First-principles data

When AuCsHg (Cmcm) is calculated with DFT (PBE), the enthalpy of formation is -0.2 eV atom⁻¹.
We ran r2SCAN+rVV10 on AgK₂Se₄Ta (Fddd) and found that its density is 4.76 g/cm^3, its energy relative to the most stable decomposition products is -13 meV/atom and its atomization energy per atom is 4.07 eV atom⁻¹.
We ran DFT (r2SCAN) on BiGa₂NaO₆ (R3) and found that its cell volume per atom is 11 A^3/atom.
When InLu₂Pt₂ (P4/mbm) is calculated with DFT (r2SCAN), the density is 13.64 g/cm^3, the energy relative to the most stable decomposition products is 26 meV/atom, the atomization energy per atom is 5.66 eV atom⁻¹ and the density of states at the Fermi energy is 0.52 per eV per atom.
We ran r2SCAN+rVV10 on RbNaCdSe2 (Cccm) and found that its density is 4.29 g/cm^3, its energy relative to the most stable decomposition products is 1 meV/atom and its atomization energy per atom is 2.87 eV atom⁻¹.
When Cu₂P₂Zr (P3̄m1) is calculated with r2SCAN+rVV10, the density is 6.10 g/cm^3, the energy relative to the most stable decomposition products is -79 meV/atom, the atomization energy per atom is 5.05 eV atom⁻¹ and the density of states at the Fermi energy is 0.12 per eV per atom.
We ran DFT (r2SCAN) on BrClO₂Y₂ (P4mm) and found that its net magnetization is 0.0 μ_B/atom.
When Li₂MgZn (F4̄3m) is calculated with DFT (PBE), the enthalpy of formation is -0.1 eV atom⁻¹.
We ran DFT (PBE) on TiS2 (Pnnm) and found that its net magnetization is 0.0 μ_B/atom.
We ran DFT (r2SCAN) on Ba2Gd2O5 (R-3m) and found that its enthalpy of formation is -3.3 eV atom⁻¹.
When CuF₄K₂O₂Sr₂ (I4/mmm) is calculated with DFT (r2SCAN), the net magnetization is 0.0 μ_B/atom.
We ran DD-RSH-CAM with spin-orbit coupling on CsP₃Zn₄ (R3̄m) and found that its calculated energy gap is 1.2 eV.
When UOCl (P4/nmm) is calculated with r2SCAN+U, the net magnetization is 0.0 μ_B/atom.
When AgLuSn (P6̄2m) is calculated with DFT (r2SCAN), the cell volume per atom is 23 A^3/atom.
When MgCo2Sn (I4/mmm) is calculated with DFT (r2SCAN), the net magnetization is 0.0 μ_B/atom.
When Ra2LaOsO6 (Fm-3m) is calculated with hybrid DFT (HSE06), the enthalpy of formation is -2.4 eV atom⁻¹.
When Ba₂NdO₆Ru (C2/m) is calculated with DFT (r2SCAN), the cell volume per atom is 15 A^3/atom.
When KMo2F6 (I-4m2) is calculated with r2SCAN+U, the calculated minimum direct energy gap is 3.16 eV.
When AuBaC₄Li (C2) is calculated with DFT (r2SCAN), the cell volume per atom is 19 A^3/atom.
We ran G0W0 from r2SCAN, before the exciton on CsGaHO₁₀P₃ (P2/c) and found that its calculated G₀W₀ quasiparticle gap (excitonic effects neglected) is 8.74 eV.
We ran r2SCAN+rVV10 on CSc₂Se (P6₃/mmc) and found that its net magnetization is 0.0 μ_B/atom.
When KTlAg2S2 (P4/nmm) is calculated with an optimally tuned hybrid (PBE-based), the optimally tuned short-range exact-exchange fraction is 26.2 % and the Wannier function spread (tuning orbital) is 2.33 Å².
When CuHfKS₃ (Cmcm) is calculated with DFT (r2SCAN), the cell volume per atom is 21 A^3/atom.
We ran DFT (r2SCAN) on AlBiIrO₆ (P312) and found that its density is 7.99 g/cm^3, its energy relative to the most stable decomposition products is 23 meV/atom and its atomization energy per atom is 4.94 eV atom⁻¹.
We ran r2SCAN+U on CrLaMnO₈Sr₃ (Amm2) and found that its net magnetization is 0.0 μ_B/atom.
We ran r2SCAN+rVV10 on F₇Sc₂Tl (C2/m) and found that its enthalpy of formation is -3.8 eV atom⁻¹.
When FeLiO₄Ti (Imma) is calculated with r2SCAN+U, the cell volume per atom is 11 A^3/atom.
When GePt₃Y₂ (P6₃/mmc) is calculated with the learned potential PET-MAD (at r2SCAN's structures), the MLIP formation energy is -1.109 eV atom⁻¹, the energy above the mixture or the other candidate (machine-learning potential) is 120 meV/atom and the pressure predicted by a machine-learning interatomic potential for the DFT-relaxed cell is -0.1 GPa.
When scheelite-type O₄VY is calculated with hybrid DFT (HSE06), the calculated energy gap is 4.4 eV. When O4VY (I41/amd) is measured, the band gap is 3.8 eV.
When Br₅Rh₂Te (P1̄) (gap: HSE06, wavelength: 589, thickness: 500) is calculated with r2SCAN+D4 with independent particles and HSE06's gap, the high-frequency dielectric constant ε∞ in the independent-particle approximation is 8.02.
We ran DFT (PBE) on Cs₇GdO₄S (R3) and found that its calculated energy gap is 1.4 eV.
We ran r2SCAN+rVV10 on Cs2LiSbS4 (I-42m) and found that its enthalpy of formation is -1.0 eV atom⁻¹.